Formula	Space group	System	Theory	Result
ScRu4Sn3	I4/mmm	-	PBEsol	E_f -0.38 eV atom⁻¹
tetragonal Rh2PdZn9	P4/mmm	neutral Pd vacancy (V_Pd), simulation box of 48 atoms	HSE06	mean density of states in a window of roughly ±0.4 eV centred on EF 0.287 states/eV per atom